First-principles data

r²SCAN-D4/SMD//B3LYP-D4 with no outer waters and a literature proton hydration energy gives the aqueous half-reaction [CeF5(H2O)2]⁻ + e⁻ ⇌ [CeF5]²⁻ + 2 H2O (remark: the same calculation in ωB97M-V/SMD missed its lab check; the method's mean absolute error on like measurements is 0.26 V; Ce's f orbital was held fixed, which can move it by several kJ/mol) a standard reduction potential vs SHE of -0.82 V.

r2SCAN meta-GGA gives substitutional O on the P site in zinc blende indium phosphide (No. 216) (total magnetization (μB): 0 for q = +1, 1 for q = 0) (remark: this method missed its lab check) a transition level above valence band (+1/0) of 0.87 eV and a transition level below conduction band (+1/0) of 0.16 eV.